Calculated properties

scheelite-type VYO4 by derived from the RPA on formation and cohesion (on r²SCAN's orbitals) => formation energy per O atom by the RPA -4.73 eV
ZrMgO3 (space group R3c) by derived from the RPA on formation and cohesion (on r²SCAN's orbitals) => formation energy per O atom by the RPA -5.64 eV